DFT results

Compound & Space group & System & Theory & Result \\
\hline
V₂Mo & Fd-3m & - & r²SCAN & density of states within about 0.4 eV of the Fermi level 0.730 states/eV per atom \\
MgZr₂As₂ & P4/mbm & W dopant on a Zr site, substitution level 1/12 & GGA-PBEsol & density of states within about 0.4 eV of the Fermi level 0.573 states/eV per atom \\
LaZrGe & I4/mmm & neutral missing Zr atom, 30-atom supercell & vdW-DF-cx & density of states within about 0.4 eV of the Fermi level 1.179 states/eV per atom \\
NbMo₃S₄Se₄ & P-6m2 & Cl dopant on a Se site (next to 3 Nb), substitution level 1/16 & HSE06+D3(BJ) & density of states within about 0.4 eV of the Fermi level 0.122 states/eV per atom \\
TaNb₂Cd₂ & I4/mmm & - & GGA-PBEsol & density of states within about 0.4 eV of the Fermi level 0.654 states/eV per atom; energy of mixing from Ta3Cd2 and Nb3Cd2 in the I4/mmm structure -5.344 meV/atom \\
Al₂NP & P-4m2 & - & DFT-LDA & density of states within about 0.4 eV of the Fermi level 0.149 states/eV per atom \\
CoIn₆ & P4/mmm & - & rVV10 & density of states within about 0.4 eV of the Fermi level 0.623 states/eV per atom \\
FePt₁₂In₃ & P4/mmm & neutral missing Pt atom (site 1 of 5), 32-atom supercell & r²SCAN & density of states within about 0.4 eV of the Fermi level 0.638 states/eV per atom; spin polarisation near the Fermi level 5.52 %; net spin moment of the cell 8.793 μB; largest spin moment on one atom 3.579 μB \\